Simulation summary

Compound; Space group; System; Functional; Result
Cs2Al2BiAsH2; P3m1; 2 + 2 superlattice; hybrid DFT (HSE06); "density 4.564 g/cm³; mean distance to the nearest neighbour 2.194 Å; lattice constant a 4.354 Å; lattice constant c 26.84 Å; mean distance from Bi to its 3 nearest neighbours 2.705 Å; mean distance from As to its 3 nearest neighbours 2.600 Å"
monoclinic Co2 Ge1 Si1; C2/m; 2 + 2 superlattice; DFT (r2SCAN); "density 7.483 g/cm³; mean distance to the nearest neighbour 2.342 Å; lattice constant a 11.02 Å; lattice constant b 3.743 Å; lattice constant c 4.809 Å; β of the conventional cell 102.0 °"
Ba3Ca3S5; C2/m; 2 + 2 superlattice; DFT (r2SCAN); density of states within about 0.4 eV of the Fermi level 0.334 states/eV per atom
Al4Se3STe2; Cm; -; hybrid DFT (HSE06); theoretical band gap 3.34 eV